Q: What does r2SCAN give for orthorhombic Sr2PtZn (Amm2)?
A: The real permittivity ε′ at 633 nm is -2.7 and the imaginary part of the relative permittivity at 633 nm is 12.

Q: What does r²SCAN+rVV10 give for triclinic C24H24F6PS16 (P-1)?
A: The real permittivity ε′ at 633 nm is 4.0 and the imaginary part of the relative permittivity at 633 nm is 0.23.

Task: estimate the r2SCAN result for rhombohedral Sr2Pd3Ag (R-3m).
Answer: real permittivity ε′ at 633 nm -0.72 and imaginary part of the relative permittivity at 633 nm 19

Task: estimate the r2SCAN result for Ta5Ru6Cu (Immm).
Answer: real permittivity ε′ at 633 nm 13 and imaginary part of the relative permittivity at 633 nm 23

Q: What does r2SCAN give for hexagonal LuIrSn (P-62m)?
A: The real permittivity ε′ at 633 nm is 6.8 and the imaginary part of the relative permittivity at 633 nm is 9.7.

Task: estimate the r2SCAN result for tetragonal Sr2Zn4GaAl3 (P-4m2).
Answer: real permittivity ε′ at 633 nm -3.4 and imaginary part of the relative permittivity at 633 nm 21

Q: What does r2SCAN give for Mg3Pt2Hg (P4/mmm)?
A: The real permittivity ε′ at 633 nm is -17 and the imaginary part of the relative permittivity at 633 nm is 15.

Task: estimate the r²SCAN+rVV10 result for monoclinic AuAlBr5 (C2/c).
Answer: real permittivity ε′ at 633 nm 2.6 and imaginary part of the relative permittivity at 633 nm 0.92

Task: estimate the r2SCAN result for ZrNiP (P-6m2).
Answer: real permittivity ε′ at 633 nm 6.6 and imaginary part of the relative permittivity at 633 nm 14

Task: estimate the r2SCAN result for orthorhombic Ba3Ca4Au4 (Immm).
Answer: real permittivity ε′ at 633 nm -9.5 and imaginary part of the relative permittivity at 633 nm 9.0

Task: estimate the r2SCAN result for hexagonal Y3Mg3Ag2Al (P-62m).
Answer: real permittivity ε′ at 633 nm -10 and imaginary part of the relative permittivity at 633 nm 19

Task: estimate the r2SCAN result for hexagonal PrCrGe3 (P6_3/mmc).
Answer: real permittivity ε′ at 633 nm 12 and imaginary part of the relative permittivity at 633 nm 27

Task: estimate the r2SCAN result for tetragonal La2Ni3IrGa4 (P-4m2).
Answer: real permittivity ε′ at 633 nm -2.8 and imaginary part of the relative permittivity at 633 nm 21

Task: estimate the r2SCAN result for hexagonal LaIrGa (P6_3/mmc).
Answer: real permittivity ε′ at 633 nm 3.4 and imaginary part of the relative permittivity at 633 nm 17

Q: What does r2SCAN give for orthorhombic BaZnGa2Si (Imm2)?
A: The real permittivity ε′ at 633 nm is 6.8 and the imaginary part of the relative permittivity at 633 nm is 24.

Task: estimate the r2SCAN result for trigonal ScHfAg2Sn2 (P3m1).
Answer: real permittivity ε′ at 633 nm 5.5 and imaginary part of the relative permittivity at 633 nm 20

Task: estimate the r2SCAN result for orthorhombic Hf4Ir3Cu (Pmm2).
Answer: real permittivity ε′ at 633 nm 3.6 and imaginary part of the relative permittivity at 633 nm 19

Q: What does r2SCAN give for cubic Ni6PtSb (Fm-3m)?
A: The real permittivity ε′ at 633 nm is -12 and the imaginary part of the relative permittivity at 633 nm is 18.

Q: What does r2SCAN give for Sc2PtAg (P4/mmm)?
A: The real permittivity ε′ at 633 nm is -5.3 and the imaginary part of the relative permittivity at 633 nm is 6.9.

Q: What does r2SCAN give for trigonal Sc2MgAu3 (P-3m1)?
A: The real permittivity ε′ at 633 nm is -5.7 and the imaginary part of the relative permittivity at 633 nm is 6.5.

Task: estimate the r2SCAN result for hexagonal Sc4SnBiN2 (P-6m2).
Answer: real permittivity ε′ at 633 nm -1.2 and imaginary part of the relative permittivity at 633 nm 12

Task: estimate the r2SCAN result for tetragonal Sc5Ni4In (P4/mmm).
Answer: real permittivity ε′ at 633 nm 1.3 and imaginary part of the relative permittivity at 633 nm 8.4

Q: What does r2SCAN give for tetragonal MgRh2Bi (P4/mmm)?
A: The real permittivity ε′ at 633 nm is 3.0 and the imaginary part of the relative permittivity at 633 nm is 20.

Task: estimate the r2SCAN result for orthorhombic Sc2MgNi2 (Immm).
Answer: real permittivity ε′ at 633 nm -2.8 and imaginary part of the relative permittivity at 633 nm 19